DFT results

| Crystal | System | Functional | Remark | Result |
|---|---|---|---|---|
| a free-standing (-101) film of 16 cation layers cut from monoclinic (P21/c) Hf0.5Zr0.5O2 | Hf and Zr in alternate planes, bare | r2SCAN+rVV10 | not checked against measurements | layer-averaged cation Bader charge (cation layer 7 from the surface, mean of top and bottom) 2.66 e; layer-averaged cation Bader charge (cation layer 8 from the surface, mean of top and bottom) 2.66 e |
| a free-standing (011) film of 8 cation layers cut from polar orthorhombic (Pca21) HfO2 | polar axis c, with 3 × (O added as a peroxide) on each face per 37 Å² cell | r2SCAN+rVV10 | not checked against measurements | cation Bader charge averaged over cation layer 7 (layer 1 at the positive polar face) 2.66 e; cation Bader charge averaged over cation layer 8 (layer 1 at the positive polar face) 2.60 e |
| unsupported 8-cation-layer (111) slab cleaved from ferroelectric o-ZrO2 (Pca21) | polar axis c, in-plane lattice relaxed, with areas as cut, bare | r2SCAN+rVV10 | not checked against measurements | cation Bader charge averaged over cation layer 7 (layer 1 at the positive polar face) 2.69 e; cation Bader charge averaged over cation layer 8 (layer 1 at the positive polar face) 2.65 e |
| freestanding GaN thin film with (11-20) orientation and 16 cation layers derived from the wurtzite structure (P63mc) | bare | r2SCAN+rVV10 | not checked against measurements | layer-averaged cation Bader charge (cation layer 7 from the surface, mean of top and bottom) 1.62 e; layer-averaged cation Bader charge (cation layer 8 from the surface, mean of top and bottom) 1.62 e |
| free-standing (10-10)-cut membrane of corundum-structured Al2O3 (R-3c) comprising 12 cationic layers | indexed on a 4.8 × 4.8 × 13.0 Å cell, with 2 × (O replaced by 2 F) on each face per 62 Å² cell | r2SCAN+rVV10 | not checked against measurements | average Bader charge on the cations of cation plane 7, counting from the surface of higher vacuum energy 2.52 e; average Bader charge on the cations of cation plane 8, counting from the surface of higher vacuum energy 2.52 e; average Bader charge on the cations of cation plane 9, counting from the surface of higher vacuum energy 2.52 e; average Bader charge on the cations of cation plane 10, counting from the surface of higher vacuum energy 2.52 e; average Bader charge on the cations of cation plane 11, counting from the surface of higher vacuum energy 2.52 e; average Bader charge on the cations of cation plane 12, counting from the surface of higher vacuum energy 2.51 e |